DFT results

## bare Cu(111), reaction [C6H6N]* + TaCl5 → Cl* + [C6H6N]TaCl4 at a full inhibitor layer of aniline (bound by aniline → C6H6N* + ½ H2; 5.4 per nm²), less one molecule per cell,, 1.48 nm² cell
r2SCAN+rVV10 results
remark: an unconfirmed saddle
reacting Ta-N distance at the transition state: 3.02 Å
reacting Ta-Cl distance at the transition state: 2.38 Å
reacting Cl-Cu distance at the transition state: 3.26 Å